DFT results

When hcp Fe (P63/mmc) (+2.25% shear strain between [0001] and [1-100]) is calculated with vdW-DF2 (remark: without LO-TO splitting), the maximum zone-center phonon frequency (no LO-TO splitting) is 299 cm⁻¹.